[RPBE//rev-vdW-DF2] the reaction SiN(CH3)2* + H* → HN(CH3)2* + Si* on Si-terminated MnP-type RhSi(011) (axes b < a < c) (remark: not checked against measurements): reaction energy for separately adsorbed reactants and products = -0.52 eV
[TASK] interstitial H near the interface of amorphous Al2O3 on amorphous In3GaZn2O8, 2.1 Å into the amorphous In3GaZn2O8 from interface 1, bonded to 1 O at charge +1, bonded to 1 In + 1 Zn at charge -1 (remark: one site in one model; one charge is only metastable; the glass itself may hold the carrier; includes a wider rearrangement of the stack; the same calculation in HSE06 missed its lab check): (+1/-1) charge transition level above the VBM of amorphous In3GaZn2O8 = 2.50 eV
[r2SCAN meta-GGA] InGaZnO4 (amorphous), Ga atom (bonded to 4 O; 3.77 Å from the defect) at an O vacancy holding one H (charge -1; as H on metal; the missing O was bonded to 1 In, 1 Ga and 2 Zn; nearest metals Zn at 1.9 Å, Zn at 2.1 Å, In at 2.7 Å, Ga at 2.7 Å and Zn at 3.1 Å) (remark: not checked against measurements; a learned potential made the glass; metals trap two of the electrons, and in HSE06 such forms are almost never as stable as charge +1; without the cell's charged background, about 0.2 eV higher per unit of positive charge; with the core hole its sign may differ): initial-state Ga 1s core-level binding energy shift relative to the Ga average in the defect-free film = 0.32 eV, ΔEB(Ga 1s, initial state) with respect to the same site in the defect-free cell = 0.25 eV
[a mean-field microkinetic model on RPBE//rev-vdW-DF2 (worse than guessing on published processes)] thermal ALD of MoSi2 on Si-terminated hexagonal MoSi2(10-11) from MoF6, then SiH4, then H2, doses: 10 Pa for 2 s then 100 Pa for 10 s then 100 Pa for 10 s, with 5 s purges (remark: this model missed its lab check; some by-products' volatility is assumed; saturation is unsure, as dense layers rebuild the surface; self-limited growth, off the film's composition; the amount may depend on the film's assumed reach): net growth per cycle (GPC) of Mo at 300 °C = 1.9 atoms/nm², net growth per cycle (GPC) of Si at 300 °C = 1.0 atoms/nm²
[r2SCAN meta-GGA] NiSi (space group #62), freestanding (100) thin film (t = 3.07 nm), 48 atomic layers, both faces Si-terminated and cut 0.87 Å above the next Ni layer, 300 K, current along [010], by projection on atomic spheres: G_layer/G_total (ballistic, layer 1 from the top, Si) = 1.5 %, G_layer/G_total (ballistic, layer 2 from the top, Ni) = 5.6 %, G_layer/G_total (ballistic, layer 3 from the top, Ni) = 4.7 %, G_layer/G_total (ballistic, layer 4 from the top, Si) = 0.8 %, G_layer/G_total (ballistic, layer 5 from the top, Si) = 1.1 %, G_layer/G_total (ballistic, layer 6 from the top, Ni) = 3.3 %
[rev-vdW-DF2] transition state for diffusion of B into the stepped Mo(321) surface, 1.8 B atoms/nm², between its most stable site on the surface and that up to 2.15 Å deep: Δr_max (host atoms) = 0.73 Å, energy cost of distorting the host lattice = 2.69 eV
[ωB97M-V//ωB97X-D3(BJ)] gaseous SnF(NH2)3, name: triamidofluorotin: N 2p contribution to the orbital from which the electron is removed in vertical ionisation = 90 %, root-mean-square orbital radius r_rms of the electron removed by vertical ionization = 1.3 Å
[ωB97X-D3(BJ)] gaseous SiHFClBr⁻, doublet, anion of: bromochlorofluorosilane: Hirshfeld spin density on H = 0.04, Hirshfeld spin density on F = 0.03, Hirshfeld spin density on Cl = 0.16, Hirshfeld spin density on Br = 0.20